First-principles data

We ran LAK on r²SCAN geometries on a Ga atom (bonded to 4 O; 3.54 Å from the defect) at an O vacancy (charge +2; the missing O was bonded to 1 In, 1 Ga and 1 Zn; nearest metals Zn at 1.7 Å, In at 2.3 Å, Ga at 2.3 Å, Ga at 3.3 Å and Zn at 3.5 Å) in low-density amorphous InGaZnO₄ (4.75 g/cm³) (remark: such values missed their lab check; a learned potential made the glass) and found that its ⁷¹Ga quadrupole coupling constant (C_Q) is -12.3 MHz.